Ni5Pd (R32) / HSE (remark: without LO-TO splitting) / maximum zone-center phonon frequency (no LO-TO splitting): 256 1/cm
Fe1 Lu2 O6 Zn1 (R-3, No. 148) / r²SCAN (remark: doubtful) / ΔEf: -2.58 eV per atom